We ran r²SCAN on Ga at the coincidence interface of Mo(110) with bcc Ta(110) (one solute atom per 0.63 nm², matched at 9:8 surface cells, rotated by 19.5°, Ta strained by 1.1% and 1.1%) (remark: this method missed its lab check; an idealized interface, with no sites tried inside the Ta; an atom of the conductor has entered the other material) and found that its Rice-Wang change in the work of separation per solute atom (negative if embrittling) (solute on the Mo fracture surface) is -1.23 eV and its change in the work of separation per area (solute on the Mo fracture surface) is -0.31 J/m².
We ran PBEsol ΔSCF on r2SCAN+rVV10 geometries on a C atom (in C6H15O3Si; bonded to 2 H, O and C; C-O 1.49 Å, C-C 1.50 Å) of reacted Si(OEt)4 (split into C6H15O3Si (on Hf and O) and C2H5O (on Hf)) on bare monoclinic HfO2(001) (coverage 0.95 per nm²) (remark: its lab check passed, but had no case like this; the surface is metastable, as it has a lower form; other products may be lower) and found that its core-level C 1s binding energy (from the vacuum level of the adsorbate-free surface, calibrated to one measured line) is 292.82 eV.